Calculated properties

gas-phase electron-impact dissociative ionization of WF6(THF) to WF5(THF)⁺ + F, with 2 electrons outgoing, thf: tetrahydrofuran by ωB97M-V//ωB97X-D3(BJ) (remark: not checked against measurements) → thermodynamic threshold (T = 0 K) 11.46 eV
gas-phase dissociative electron attachment e⁻ + PMe2(NHtBu) → PMe2 + NHtBu⁻ by CCSD(T)//ωB97X-D3(BJ) (remark: not checked against measurements) → thermodynamic threshold (T = 0 K) 2.45 eV
gas-phase dissociative ionization e⁻ + triaz → CH3CHNNNCH(CH3)2 + CH3⁺ + 2 e⁻, parent molecule: the neutral radical of the 1,3-diisopropyltriazenido ligand by CCSD(T)//ωB97X-D3(BJ) (remark: not checked against measurements) → thermodynamic threshold (T = 0 K) 10.90 eV
gas-phase dissociative electron attachment e⁻ + Zr(OMe)4(OMe2) → Zr(OMe)4⁻ + Me2O by ωB97M-V//ωB97X-D3(BJ) (remark: not checked against measurements) → thermodynamic threshold (T = 0 K) 1.00 eV
gas-phase ion-pair formation e⁻ + Fe(CO)4(PMe3) → Fe(CO)4⁻ + PMe3⁺ + e⁻ by ωB97M-V//ωB97X-D3(BJ) (remark: not checked against measurements; the double hybrid and the other functionals disagree) → thermodynamic threshold (T = 0 K) 7.72 eV
electron-impact dissociative ionization of gaseous GaCl2(hfac) to neutral GaCl2 and a rearranged hfac⁺ cation, with 2 electrons leaving, hfac: hexafluoroacetylacetonato by B2GP-PLYP-D3(BJ)//ωB97X-D3(BJ) (remark: not checked against measurements) → thermodynamic threshold (T = 0 K) 14.62 eV
gas-phase electron-impact dissociative ionization of WOCl4(THF) to WOCl3(THF)⁺ + Cl, with 2 electrons outgoing, thf: tetrahydrofuran by ωB97M-V//ωB97X-D3(BJ) (remark: not checked against measurements) → thermodynamic threshold (T = 0 K) 10.03 eV
gas-phase dissociative ionization e⁻ + In(NMe2) → In + NMe2⁺ (rearranged) + 2 e⁻ by ωB97M-V//ωB97X-D3(BJ) (remark: not checked against measurements) → thermodynamic threshold (T = 0 K) 8.18 eV
gas-phase dissociative ionization e⁻ + SbCl3(OMe2) → SbCl2(OMe2)⁺ + Cl + 2 e⁻ by r2SCAN-D4//ωB97X-D3(BJ) (remark: not checked against measurements) → thermodynamic threshold (T = 0 K) 10.15 eV
the gas-phase dissociative ionization e⁻ + SbCl3(py) → SbCl2(py)⁺ + Cl + 2 e⁻, py: pyridine by r2SCAN-D4//ωB97X-D3(BJ) (remark: not checked against measurements) → thermodynamic threshold (T = 0 K) 9.45 eV
gas-phase dissociative ionization e⁻ + SnCl2(NMe3) → SnCl2⁺ + NMe3 + 2 e⁻ by CCSD(T)//ωB97X-D3(BJ) (remark: not checked against measurements) → thermodynamic threshold (T = 0 K) 11.23 eV
gas-phase dissociative ionization e⁻ + Cr(CO)4(PMe3) → Cr(CO)4 + PMe3⁺ + 2 e⁻ by r2SCAN-D4//ωB97X-D3(BJ) (remark: not checked against measurements) → thermodynamic threshold (T = 0 K) 9.55 eV